Calculated properties

Calculations on a neutral Bi-on-Ag antisite in AgBiSBr2 (Cmcm) (30-atom cell, from the pure elements) with rVV10 (remark: doubtful) yield a defect formation enthalpy ΔHf of 1.0 eV. With MS-PBEl, we obtain for a (010)-cut slab of Au3In2Sn (about 8 Å thick (on the ordered crystal's own axes), with Bi for the outermost In) a calculated band gap Eg of 0.0 eV. With r2SCAN, we obtain for a neutral vacancy on the Cu sublattice in Ba2AgCu (R3m) (28-atom cell, from the pure elements) a defect formation enthalpy ΔHf of 0.3 eV. With PBEsol+DMFT, we obtain for Pd4CuGaAs (P4/mmm) a largest persistent d-electron local moment in the paramagnet of 0.020 Bohr magnetons and a maximum equal-time d-shell moment of 0.736 Bohr magnetons. Calculations on Nb substituting for Ta in Ba2TaRuO6 (Fm-3m) (1 in 4) with HSE06 yield a total spin moment ms of the cell of 4 Bohr magnetons and a largest local magnetic moment (spin contribution) of 0.828 Bohr magnetons. With HSE06, we obtain for the Ca2Au2AsSb (11-20) surface (P3m1) (4.5 Å film) an ionization potential (IP) of 4.0 eV. With TM, we obtain for Au substituting for Pd in CaPt3PdB (P6/mmm) (1 in 6) (remark: doubtful: it includes the strain energy of another functional's geometry) a substitution energy E_sub of -0.2 eV. Calculations on Ag substituting for Hg in HgGeF6 (R-3) (1 in 4) with optB88-vdW (remark: doubtful: it includes the strain energy of another functional's geometry) yield a substitution energy E_sub of 1.2 eV. Calculations on Ca4CuSe5 (Immm) with HSE06 yield a calculated band gap Eg of 0.0 eV. With r2SCAN, we obtain for Ca2Bi2SbPO8 (Cm) a crystal density of 5.380 g cm⁻³, a mean distance to the closest neighbouring atom of 2.045 Å, a cell parameter a of 11.26 Å, a lattice constant b of 3.431 Å, a unit-cell parameter c of 13.43 Å and a conventional-cell β of 112.0 deg. Calculations on the MnSn4Te5 (110) surface (I4) (6.9 Å film) with PBEsol (remark: not the ground state) yield an electron affinity χ of 3.5 eV. With r²SCAN+rVV10, we obtain for In substituting for Cr in L12 CrPt3 (1 in 8) a DOS near EF (about ±0.4 eV) of 1.044 states/eV per atom, a spin polarization near the Fermi level of 47.87 % and a largest local magnetic moment (spin contribution) of 3.198 Bohr magnetons. With PBEsol, we obtain for ordered Na0.75Li0.25S (C222) an ω_max(Γ) of the simulation cell of 486.4 1/cm and a LiS–NaS mixing energy (I4/mmm endmembers as reference) of 13.09 meV atom⁻¹. With SevenNet-l3i5 (machine-learned potential), we obtain for Sn substituting for Sb (site 3 of 3) in Ga7AsSb6 (Imm2) (1 in 12) a substitution energy E_sub of 0.2 eV. With HSE06, we obtain for the (010) surface of CoNi2Te2 (Ibam) (5.2 Å film) a work function of 4.7 eV. With PET-OMat-S (machine-learned potential), we obtain for the CoPdSn2 (10-10) surface (P-3m1) (3.4 Å film) an E_surf of 1.0 J/m^2.